DFT results

Ge$_3$Si$_{11}$ (No. 8), neutral Si vacancy (VSi) (site 10 of 11), 56 atoms per supercell by PBE -> calculated E$_{gap}$ (HOMO-LUMO) 0.000 eV
O$_4$SiTi (No. 4) by AM05 -> calculated band-gap energy 4.16 eV
bcc Fe (Im-3m), (111) surface, 8.9 Å film by PBEsol -> total magnetic moment per atom 2.30 μB/atom
alpha-cristobalite-like CO$_2$ (100), 8.1 Å thick film by HSE06@PBE -> E$_{vac}$ − E$_{CBM}$ 2.73 eV
GeSSe (No. 156), ultrathin sheet, layer count 2 by HSE03 -> IP 6.20 eV
Cu2Cd3Sn3O8 (C2), Ag substituting for Sn (site 2 of 2), 1 in 6 by MACE-MPA-0+D3(BJ) (machine-learned potential) -> ΔE$_{sub}$ 0.98 eV
Co, (110)-cut slab, approximately 8 Å thick, with Ni on the outermost Co sites by PBE -> total magnetic moment per atom 1.37 μB/atom
wurtzite AlAs (P63mc), (11-20) surface, 8.0 Å film by PBEsol -> E$_{vac}$ − E$_{CBM}$ 3.93 eV; vs experiment: AlAs (F-43m): electron affinity = 3.5 eV (300 K)
ordered PtGe$_{0.5}$Si$_{0.5}$ (No. 26), Sb replacing Si (SbSi), ε$_{biaxial}$ = +1%, strain plane (001) in the ordered-cell basis, Sb doping level 12.5% by PBEsol -> a-axis lattice constant 3.688 Å, cell length b 6.091 Å, cell parameter along the c axis 5.700 Å, average distance from the dopant site to its 8 nearest neighbors 2.801 Å, ΔV/V (per-atom volumes) 1.623 %
AlGeLa (No. 109) by PBEsol -> electronic DOS in a window of about ±0.4 eV centered on the Fermi energy 0.310 states/eV per atom
AlAs$_3$Ga$_4$P$_2$ (100) (No. 119), 5.9 Å thick film by PBEsol -> E$_{vac}$ − E$_{CBM}$ 5.03 eV
BiSi15 (P1), middle pair by PET-OMAD-S (machine-learned potential) (remark: doubtful: the cells may differ in a second way, such as a distortion that only some of them made, so their differences needn't come from the stated change) -> energy of the pair relative to the two isolated defects 0.489 eV
Pb3SSeTe (I4mm), (110) surface, 9.3 Å film by PET-OMat-S (machine-learned potential) -> surface energy 0.17 J/m²
C$_5$HfNNb$_3$Ti$_2$ (No. 8) by MACE-MPA-0 (machine-learned potential) (remark: doubtful: the cell and its end members may not have kept one structure) -> energy of mixing ΔE$_{mix}$ (reference states: HfTi$_2$Nb$_3$N$_6$ and HfTi$_2$Nb$_3$C$_6$, both in space group C2/m) -21.16 meV/atom
ordered Zr$_{0.5}$Ti$_{0.5}$N (No. 166), Sn replacing Ti (SnTi), 1 in every 7 substituted by PW91 -> electronic DOS in a window of about ±0.4 eV centered on the Fermi energy 0.375 states/eV per atom
Cd$_3$S$_2$Se$_2$Zn (010) (No. 8), 6.2 Å thick film by PBEsol -> ⟨d$_{NN}$⟩ 2.421 Å, film thickness measured between the outermost atomic centers 4.560 Å, shortest interatomic distance 2.244 Å
MnP-type PdSi (010) (No. 62), 3.5 Å thick film by PBEsol -> work function φ 4.66 eV
HfMoAs4 (Cm), (010) surface, 6.7 Å film by PBEsol -> surface energy 1.64 J/m²
IrO2 (P42/mnm), N substituting for O, 1 in 16 by SevenNet-0 (machine-learned potential) -> ΔE$_{sub}$ 2.99 eV
ordered In$_{0.5}$Ga$_{0.5}$As (No. 156), Zn replacing Ga (ZnGa), -1.5% biaxial strain in the (0001) plane, 1/9 doping by rev-vdW-DF2 (remark: doubtful: it includes the strain energy of another functional's geometry) -> ΔE$_{sub}$ 0.44 eV
AgSiY (No. 189) by PBEsol -> formation enthalpy -0.69 eV per atom
Mo (111), 10.0 Å thick film by PBE -> ⟨d$_{NN}$⟩ 2.586 Å, film thickness measured between the outermost atomic centers 8.592 Å, shortest interatomic distance 2.462 Å
Al$_6$NiPt$_3$ (No. 156) by r²SCAN+SOC -> electronic DOS in a window of about ±0.4 eV centered on the Fermi energy 0.197 states/eV per atom
O$_7$Sc$_2$Ti$_2$ (No. 12) by LDA -> highest zone-center phonon frequency of the computed cell 892.9 cm-1
ordered CdTe$_{0.75}$S$_{0.25}$ (No. 215) by PET-OMat-S (machine-learned potential) -> mean atomic volume 33.6 Å³/atom
CdMg$_6$O$_{10}$Zn$_3$ (No. 6) by SevenNet-0 (machine-learned potential) -> modulus of rigidity (Hill average) 65.41 GPa, E$_{VRH}$ 171.6 GPa, highest zone-center phonon frequency of the computed cell 586.1 cm-1, energy of mixing ΔE$_{mix}$ (reference states: Mg$_3$Zn$_2$O$_5$ and Mg$_3$Cd$_2$O$_5$, both in space group R$\bar{3}$m) 11.94 meV/atom
CoGeTi (No. 157) by PBE -> mean atomic volume 13.8 Å³/atom
C$_3$Hf$_2$Ti (001) (No. 71), 4.8 Å thick film by PBEsol -> ⟨d$_{NN}$⟩ 2.188 Å, film thickness measured between the outermost atomic centers 3.022 Å, shortest interatomic distance 2.178 Å
ordered HfSe$_{1.75}$Te$_{0.25}$ (No. 6) by PBE+D3(BJ) -> formation enthalpy -1.27 eV per atom
GeHfO$_8$Sn$_2$ (No. 71) by PW91 -> formation enthalpy -1.99 eV per atom
AgNi (11$\bar{2}$0) (No. 187), 8.1 Å thick film by PET-OMat-S (machine-learned potential) -> surface energy 1.05 J/m²
ScIn3AlGaN6 (No. 8) by PET-OMAD-S (machine-learned potential) -> mean atomic volume 13.7 Å³/atom